{"compound": "Li₃BO", "space_group": "#166", "method": "r2SCAN meta-GGA", "rigidity modulus [GPa]": 86, "Young's modulus [GPa]": 194}
{"compound": "Cu₂N₄H₁₂SO₄", "space_group": "#82", "method": "r2SCAN+U", "net spin moment [μB/atom]": 0.0}
{"compound": "Co3NiSi8", "space_group": "Pm-3m", "method": "r2SCAN meta-GGA", "rigidity modulus [GPa]": 85, "Young's modulus [GPa]": 223}
{"compound": "Be₂ScC₂", "space_group": "#164", "method": "r2SCAN meta-GGA", "density [g/cm^3]": 3.17, "decomposition energy (negative if stable) [meV atom⁻¹]": 111, "cohesive energy (E_coh) [eV atom⁻¹]": 5.71, "Fermi-level density of states [per eV per atom]": 0.35}